DFT results

Task: estimate the r2SCAN result for orthorhombic HfAsTe [Immm].
Answer: worst-axis ρ0λ 121 ×10⁻¹⁶ Ω m²

Q: What does r2SCAN give for tetragonal NbRu5Ga4 [P4/mmm]?
A: The worst-axis ρ0λ is 38.8 ×10⁻¹⁶ Ω m².